First-principles data

Calculations on the C14 TiZn2(0001) surface (outermost layer Ti, subsurface Zn) with r²SCAN yield a work function Φ of 4.05 eV.
Calculations on a sulfur vacancy in HfOS (P213, cubic) (growth conditions giving the lowest defect formation energy) with r2SCAN with HSE06 band edges (remark: further charges may be stable) yield a defect formation energy at the valence band maximum (q = +2) of -2.70 eV, a defect formation energy at the valence band maximum (q = +1) of -0.43 eV and a defect formation energy at the valence band maximum (q = 0) of 2.25 eV.
Calculations on migration of the hydrogen interstitial in rutile GeO2 (1+ charge state) with CCSD(T) embedded in RPA+ (remark: this method missed its lab check) yield a migration energy along the [0 0 1] direction of 0.78 eV.
With r²SCAN, we obtain for the Ag4P2S7(1 1 0) surface (C2/c, monoclinic) (outermost layer S, subsurface Ag and 2 S) a surface energy per unit area of 0.27 J/m^2.
With r2SCAN with HSE06 band edges, we obtain for nitrogen incorporated on the oxygen sublattice in Y6MoO12 (R-3, rhombohedral) (18f site at (0.04, 0.18, 0.89)) a (3+/2+) CTL above the VBM of 1.36 eV and a (3+/2+) CTL below the CBM of 2.28 eV.
Calculations on the MoP2(1 0 0) surface (Cmc21, orthorhombic) (outermost layer MoP2, subsurface MoP2) with r²SCAN yield a surface energy per unit area of 2.43 J/m^2.
Calculations on a tellurium vacancy in Ga2TeSe2 (I41md, tetragonal) with r2SCAN+rVV10 with HSE06 band edges (remark: further charges may be stable) yield a (2+/0) CTL above the VBM of 0.12 eV, a (2+/0) CTL below the CBM of 2.41 eV, a (0/-) CTL above the VBM of 1.45 eV, a (0/-) CTL below the CBM of 1.07 eV, a (-/2-) CTL above the VBM of 1.78 eV and a (-/2-) CTL below the CBM of 0.75 eV.
With r²SCAN, we obtain for a chemically disordered alloy of Y0.35La0.65NbO4 (C2/c, monoclinic) a heat of formation of -3.43 eV per atom.
With HSE06, we obtain for the Mg3BN3(1 1 0) surface (P4/mmm, tetragonal) (outermost layer Mg3BN3, subsurface Mg3BN3, from the bulk band edges) an ionization potential of 3.90 eV.
Calculations on tantalum incorporated on the zirconium sublattice in ferroelectric orthorhombic ZrO2 with HSE06 yield a ZPL (h⁺ capture at q = 0) of 4.64 eV, a structural relaxation energy after a defect of charge 0 captures a hole of 0.92 eV, a mean energy of the phonons coupled to hole capture by a centre of charge 0 of 78 meV, a HR factor S, lower limit (h⁺ capture, charge state 0) of 11.8, a classical barrier for nonradiative hole capture in charge state 0 of 3.74 eV and a PL band maximum ħω_max for radiative capture of a VBM hole in charge state 0 of 3.72 eV.
Calculations on the YCu2O4(2 1 1) surface (I41/a, tetragonal) (outermost layer O, subsurface YO2, from the bulk band edges) with r²SCAN yield an ionization potential of 5.28 eV.
Calculations on a dilute Ag dopant in ThRu2Si2 (I4/mmm, tetragonal) with r²SCAN (remark: it replaces Ru; with a chemical potential of -1.35 eV for the replaced atom) yield a solution enthalpy referenced to the pure solute element of 0.75 eV.
With r2SCAN with HSE06 band edges, we obtain for titanium on the strontium site in Sr2TiO(PO4)2 (Cc, monoclinic) (Wyck. 4a, frac. coords. 0 0.38 0.5) (remark: further charges may be stable) a number of singly occupied orbitals in the +2 charge state of 0.00, a number of singly occupied orbitals in the +1 charge state of 1 and a number of singly occupied orbitals in the 0 charge state of 2.
With r²SCAN, we obtain for yttrium incorporated on the zirconium sublattice next to yttrium incorporated on the zirconium sublattice in zircon-type ZrSiO4 a (0/-) CTL above the VBM of 0.08 eV and a (-/2-) CTL above the VBM of 0.34 eV.
With r2SCAN+rVV10 with HSE06 band edges, we obtain for interstitial H in TlLuTe2 (R-3m) a (0/-) CTL above the VBM of 0.01 eV and a (0/-) CTL below the CBM of 0.95 eV.
Calculations on the Al_Y–Y_Al double antisite in YAM (Y4Al2O9) (charge: 0) with r²SCAN yield a formation energy of a close antisite pair of 2.90 eV.